r2SCAN+rVV10 gives a surface Hf atom (bonded to 6 O, and to Br of the adsorbate; 1.3 Å below the adsorbate-free surface's top heavy atom) beside reacted HBr (split into Br (on Hf) and H (on O)) on bare monoclinic HfO2(-111) (coverage 0.76 per nm²) (remark: other products may be lower) a Hf-O bond length (min) of 2.05 Å, a longest Hf–O bond length of 2.22 Å and a distance from surface Hf to the bonded Br atom of the adsorbate of 2.72 Å.